crystal & space group & system & method & remark & result \\
\hline
magnesium oxide & - & (B_Mg + Ti_Mg) complex, charge 0, spin 3/2, about C1 symmetry, nucleus: O with 5 Mg at 1.96 to 2.05 Å, 4.81 Å from the atom with the most spin & r²SCAN on HSE06 geometries & a state with opposed spins is lower; the ground state is unsure; in a test radical the isotropic part was over 25% off the all-electron value & isotropic hyperfine interaction with the oxygen-17 nucleus -15.6 MHz; anisotropic ¹⁷O hyperfine coupling constant b (A∥ = a + 2b) -1.74 MHz \\
beta-Ga2O3 & C2/m & Ca on Ga's site next to interstitial H, charge +1, spin 1/2, on the Ga site with 6 O at a mean 2.00 Å, about C1 symmetry, nucleus: O with 3 Ga at 1.84 to 1.98 Å, 2.78 Å from the atom with the most spin & r²SCAN on HSE06 geometries & in a test radical the isotropic part was over 25% off the all-electron value & isotropic hyperfine interaction with the oxygen-17 nucleus -20.6 MHz; anisotropic ¹⁷O hyperfine coupling constant b (A∥ = a + 2b) -18.1 MHz \\
m-hafnium oxide & - & Ag_Hf defect, charge 0, spin 1/2, about C1 symmetry, nucleus: O with 2 Hf at 2.07 to 2.10 Å and 1 O at 2.36 Å, with the most spin & hybrid DFT (HSE06) & - & isotropic hyperfine interaction with the oxygen-17 nucleus -45.3 MHz; anisotropic ¹⁷O hyperfine coupling constant b (A∥ = a + 2b) -118 MHz; ¹⁷O quadrupolar coupling constant CQ -13.2 MHz; asymmetry parameter η 0.29; Voronoi atomic spin population ρ 0.779 electrons; s-projected spin magnetization within the atom's PAW sphere 0.011 electrons \\
alpha-quartz GeO2 & P3121 & Y on Ge's site, charge +2, spin 3/2, about C1 symmetry, nucleus: O with 2 Ge at 1.75 to 1.76 Å, 5.41 Å from the atom with the most spin & r²SCAN on HSE06 geometries & a lower, rearranged state exists; a state with opposed spins is lower; the ground state is unsure; in a test radical the isotropic part was over 25% off the all-electron value & isotropic hyperfine interaction with the oxygen-17 nucleus -6.07 MHz; anisotropic ¹⁷O hyperfine coupling constant b (A∥ = a + 2b) -2.02 MHz \\
ordered Hf₀.₅Zr₀.₅O₂ & Pc & (C_O + C_O) complex, polar orthorhombic phase, Hf and Zr in alternate (001) planes, charge -1, spin 1/2, on the O site with 2 Hf and 2 Zr at a mean 2.19 Å and the O site with 2 Hf and 2 Zr at a mean 2.19 Å, about C1 symmetry, nucleus: O with 2 Hf at 2.06 to 2.13 Å and 1 Zr at 2.16 Å, 4.56 Å from the atom with the most spin & DD-PBE0 on HSE06 geometries & this charge is never the stable one & isotropic hyperfine interaction with the oxygen-17 nucleus -6.46 MHz; anisotropic ¹⁷O hyperfine coupling constant b (A∥ = a + 2b) -1.22 MHz; ¹⁷O quadrupolar coupling constant CQ 1.76 MHz; Voronoi atomic spin population ρ 0.008 electrons \\
cubic Y2O3 & Ia-3 & Zr on Y's site, charge 0, spin 1/2, on the Y site with 6 O at a mean 2.28 Å, about C3 symmetry, nucleus: O with 1 Zr at 2.25 Å and 3 Y at 2.29 to 2.33 Å, 2.25 Å from the atom with the most spin, mean of 3 alike & DD-PBE0 on HSE06 geometries & - & isotropic hyperfine interaction with the oxygen-17 nucleus -2.84 MHz; anisotropic ¹⁷O hyperfine coupling constant b (A∥ = a + 2b) -1.44 MHz; ¹⁷O quadrupolar coupling constant CQ -1.07 MHz; Voronoi atomic spin population ρ 0.016 electrons \\
zinc oxide & - & (Cu_Zn + Na_Zn) complex, charge -1, spin 1/2, about Cs symmetry, nucleus: O with 4 Zn at 1.97 to 1.99 Å, 4.92 Å from the atom with the most spin, mean of 2 alike & DD-PBE0 on HSE06 geometries & - & isotropic hyperfine interaction with the oxygen-17 nucleus -1.28 MHz; anisotropic ¹⁷O hyperfine coupling constant b (A∥ = a + 2b) -0.43 MHz; ¹⁷O quadrupolar coupling constant CQ 0.17 MHz; Voronoi atomic spin population ρ 0.002 electrons \\
HfSiO4 & I41/amd & Si on Hf's site next to interstitial H, charge +2, spin 1/2, about C1 symmetry, nucleus: O with 1 Si at 1.58 Å, 1 H at 1.81 Å and 1 Hf at 2.10 Å, 2.55 Å from the atom with the most spin & DD-PBE0 on HSE06 geometries & - & isotropic hyperfine interaction with the oxygen-17 nucleus -9.90 MHz; anisotropic ¹⁷O hyperfine coupling constant b (A∥ = a + 2b) -11.1 MHz; ¹⁷O quadrupolar coupling constant CQ -3.09 MHz; Voronoi atomic spin population ρ 0.062 electrons \\
A-lanthanum oxide & - & Ge_La defect, charge -2, spin 1/2, about C1 symmetry, nucleus: O with 1 Ge at 1.94 Å and 3 La at 2.37 to 2.55 Å, 1.94 Å from the atom with the most spin & hybrid DFT (HSE06) & this charge is never the stable one & isotropic hyperfine interaction with the oxygen-17 nucleus -7.84 MHz; anisotropic ¹⁷O hyperfine coupling constant b (A∥ = a + 2b) -9.99 MHz; ¹⁷O quadrupolar coupling constant CQ -2.68 MHz; asymmetry parameter η 0.40; Voronoi atomic spin population ρ 0.072 electrons; s-projected spin magnetization within the atom's PAW sphere 0.001 electrons \\
corundum (alumina) & - & (C_Al + Ca_Al) complex, charge +1, spin 1/2, about C1 symmetry, nucleus: O with 4 Al at 1.87 to 2.04 Å, 2.74 Å from the atom with the most spin & hybrid DFT (HSE06) & a lower, rearranged state exists & isotropic hyperfine interaction with the oxygen-17 nucleus -5.96 MHz; anisotropic ¹⁷O hyperfine coupling constant b (A∥ = a + 2b) -5.48 MHz; ¹⁷O quadrupolar coupling constant CQ 1.63 MHz; asymmetry parameter η 0.43; Voronoi atomic spin population ρ 0.029 electrons; s-projected spin magnetization within the atom's PAW sphere 0.001 electrons \\
α-quartz SiO2 & P3221 & interstitial K, charge 0, spin 1/2, about C1 symmetry, nucleus: O with 2 Si at 1.60 to 1.61 Å, 3.59 Å from the atom with the most spin, mean of 2 alike & PBEsol on HSE06 geometries & this charge is never the stable one & isotropic hyperfine interaction with the oxygen-17 nucleus -17.9 MHz; anisotropic ¹⁷O hyperfine coupling constant b (A∥ = a + 2b) -1.04 MHz; ¹⁷O quadrupolar coupling constant CQ -5.24 MHz; Voronoi atomic spin population ρ 0.032 electrons \\
rutile titanium dioxide & - & Pd_Ti defect, charge +1, spin 1/2, about C1 symmetry, nucleus: O with 3 Ti at 1.92 to 2.05 Å, 2.76 Å from the atom with the most spin, mean of 2 alike & PBEsol on HSE06 geometries & a lower, rearranged state exists & isotropic hyperfine interaction with the oxygen-17 nucleus -1.69 MHz; anisotropic ¹⁷O hyperfine coupling constant b (A∥ = a + 2b) -4.66 MHz; ¹⁷O quadrupolar coupling constant CQ 0.98 MHz; Voronoi atomic spin population ρ 0.028 electrons \\
monoclinic zirconia & - & (Ge_Zr + Hf_Zr) complex, charge +1, spin 1/2, about C1 symmetry, nucleus: O with 1 Ge at 1.89 Å and 2 Zr at 2.14 to 2.28 Å, 2.63 Å from the atom with the most spin & DD-PBE0 on HSE06 geometries & - & isotropic hyperfine interaction with the oxygen-17 nucleus -2.66 MHz; anisotropic ¹⁷O hyperfine coupling constant b (A∥ = a + 2b) -6.75 MHz; ¹⁷O quadrupolar coupling constant CQ -5.26 MHz; Voronoi atomic spin population ρ 0.036 electrons \\
rutile tin dioxide & P4₂/mnm & (In_Sn + In_Sn) complex, charge +1, spin 3/2, about C1 symmetry, nucleus: O with 2 Sn at 2.16 to 2.17 Å and 1 In at 2.29 Å, 2.93 Å from the atom with the most spin & hybrid DFT (HSE06) & a lower, rearranged state exists; a state with opposed spins is lower; the ground state is unsure & isotropic hyperfine interaction with the oxygen-17 nucleus -17.0 MHz; anisotropic ¹⁷O hyperfine coupling constant b (A∥ = a + 2b) -43.9 MHz; ¹⁷O quadrupolar coupling constant CQ -13.7 MHz; asymmetry parameter η 0.26; Voronoi atomic spin population ρ 0.902 electrons; s-projected spin magnetization within the atom's PAW sphere 0.013 electrons \\
zircon (ZrSiO₄) & - & P_Si defect, charge 0, spin 1/2, about Cs symmetry, nucleus: O with 1 Si at 1.61 Å and 2 Zr at 2.19 Å, 2.19 Å from the atom with the most spin & PBEsol on HSE06 geometries & this charge is never the stable one; not a gapped ground state in this method & isotropic hyperfine interaction with the oxygen-17 nucleus 5.21 MHz; anisotropic ¹⁷O hyperfine coupling constant b (A∥ = a + 2b) -0.73 MHz; Voronoi atomic spin population ρ 0.024 electrons \\
tetragonal strontium titanate & - & Ru_Ti defect, charge 0, spin 1, about C1 symmetry, nucleus: O with 1 Ti at 1.94 Å, 1 Ru at 1.99 Å and 4 Sr at 2.72 to 2.78 Å, 1.99 Å from the atom with the most spin & DD-PBE0 on HSE06 geometries & some of the distortion may be the host's own & isotropic hyperfine interaction with the oxygen-17 nucleus -0.55 MHz; anisotropic ¹⁷O hyperfine coupling constant b (A∥ = a + 2b) -4.19 MHz; ¹⁷O quadrupolar coupling constant CQ -4.15 MHz; Voronoi atomic spin population ρ 0.047 electrons \\